First-principles data

Formula	Symmetry	Functional	Intraband plasma frequency [eV]	Fermi velocity v_F (rms) [×10⁵ m/s]	Product of resistivity and mean free path [×10⁻¹⁶ Ω m²]	Minimum unscreened plasma frequency [eV]	Maximum plasma frequency [eV]	Resistivity × MFP along the best axis [×10⁻¹⁶ Ω m²]
Ca2Pd2P	C2/c	r²SCAN	1.66	2.96	56.8	1.22	2.06	40.3
Sb2AsTe	R-3m, rhombohedral	r²SCAN+rVV10	9.44	12.4	7.22	9.43	9.45	7.19